1. ordered Ti2In0.5Al0.5 in P-6m2: r2SCAN ρλ product along [001] 12.10 10⁻¹⁶ Ω m²
2. MoZr2N in C2/m: PBEsol electronic density of states near the Fermi level (within about 0.4 eV) 0.728 states/eV per atom